First-principles data

compound  symmetry  case  functional  volume [A^3/atom]
tetragonal Ca2ZrPbO6  P4/mmm  -  SevenNet-l3i5 (machine-learned potential)  14.8
rhombohedral Ga3AlO6  R3  -0.75% uniaxial strain along [0001]  PET-OMat-S (machine-learned potential)  9.7